First-principles data

diamond cubic Si (Fd-3m), C on Si's site next to interstitial N, charge 0, spin 1/2, about C1 symmetry, nucleus: Si with 4 Si at 2.36 to 2.44 Å, 5.74 Å from the atom with the most spin; r2SCAN on HSE06 geometries (remark: the isotropic part lacks core polarization); isotropic ²⁹Si hyperfine coupling a -69.2 MHz; axial ²⁹Si hyperfine coupling b (A∥ = a + 2b) -5.14 MHz